Computed values

| crystal | space group | system | method | remark | result |
|---|---|---|---|---|---|
| aqueous cleavage of the Si-O bond of SiF2-O in the ring SiF2O(SiH2O)3 (a cluster model of SiO2) by F⁻ | - | plus 3 explicit H2O, etchant conc. 1 M, proceeding associatively on a path other than the lowest found | PBE0-D3(BJ)/SMD//B3LYP-D4 | this method missed its lab check | overall free-energy barrier ΔG‡ (25 °C, largest climb from the reactants or any earlier minimum) 49.2 kJ mol⁻¹ |
| OH-terminated amorphous SiO2 (4.1 OH nm⁻²) | - | reaction O-H* + GaMe3 → O-GaMe2* + CH4 (GaMe3 = trimethylgallium), 1.45 nm² periodic slab model | r2SCAN+rVV10 | one patch of a glass that a learned potential made; the slab has a lower form | r(Ga–O) for the bond formed, product structure 1.97 Å |
| otherwise H-terminated Si(110) | - | reaction SiH2Cl2(g) → SiH2Cl* + Cl* (dissociative adsorption; SiH2Cl goes to the Ge atom and Cl to the Si atom) at two bonded surface atoms (bare Si and bare Ge), 1.25 nm² simulation cell | r2SCAN+rVV10 | not checked against measurements | adsorption energy of the reactant before it reacts (negative values mean binding) -0.37 eV; overall reaction energy, from the separated reactants to the product -2.06 eV |
| gas-phase reaction [Sr(OMe)2]2 → 2 Sr(OMe)2 | - | - | a collision-limit estimate on PBE0-D3(BJ) | not checked against measurements | log10(k∞,max/s⁻¹) at 200 °C -5.4; log10(k∞,max/s⁻¹) at 300 °C -1.0; log10(k∞,max/s⁻¹) at 400 °C 2.1 |
| aqueous conversion of [Al(HSO3)(OH)(H2O)4]⁺ (octahedral, singlet, ligand bound by 1 O, protonated at O) to [Al(SO3)(H2O)4]⁺ (octahedral, singlet, ligand bound by 2 O) | - | balanced by liquid water; ligand, in any protonation state: sulfite | r2SCAN-D4/SMD//B3LYP-D4 with no outer waters | not checked against measurements | standard ΔG at 25 °C 10.6 kJ mol⁻¹ |
| ordered Hf0.5Zr0.5O2 | #7 | interstitial H (H_i), polar orthorhombic phase, Hf and Zr in alternate (001) planes, charge +1, C1 symmetry, local vibrational mode: the highest of 3, mainly a stretch of O-H | DFT-r2SCAN | - | harmonic wavenumber 3567 cm^-1; harmonic frequency with the defect's H replaced by D 2594 cm^-1; harmonic frequency ω with an O atom 0.97 Å away from the defect's H labeled as ¹⁸O instead of ¹⁶O 3556 cm^-1 |
| rutile-type TiO2 with 4 substitutional Al on the Ti sublattice and 2 vacancies on the O sublattice per 8-formula-unit cell | - | lowest-energy configuration in the search, zero-stress geometry, symmetry P1, a ≤ b along the parent rutile axes | PBEsol on r2SCAN+rVV10 geometries | this method missed its lab check; the rutile cell is probably only metastable | optical dielectric constant ε_opt (E ∥ a) 4.76; ion-clamped dielectric constant along b 4.75; electronic (ion-clamped) permittivity along c 5.15 |
| an isolated pair of neutral Mo and Lu atoms | - | lowest electronic state found, spin-unrestricted | scalar-relativistic Hartree-Fock | unlike r2SCAN's | excess of α over β electrons at an interatomic distance of 1.6 Å 3; excess of α over β electrons at an interatomic distance of 2.2 Å 5 |